Simulation summary

crystal	symmetry	case	functional	remark	traction (at a rigid opening of 0.25 Å) [GPa]	traction (at a rigid opening of 0.45 Å) [GPa]	traction (at a rigid opening of 0.65 Å) [GPa]	traction (at a rigid opening of 0.9 Å) [GPa]	traction (at a rigid opening of 1.4 Å) [GPa]
Mo	Im$\bar{3}$m, No. 229	cleavage through a sheet of Fe on Mo sites in the (100) plane, 2.52 Fe atoms/nm² (1 per 4 primitive surface cells), charge-neutral supercell, cleaved between atomic layers 1.58 Å apart	DFT-r2SCAN	r2SCAN probably overstates the clean faces' magnetism	29.0	39.1	41.3	38.6	27.1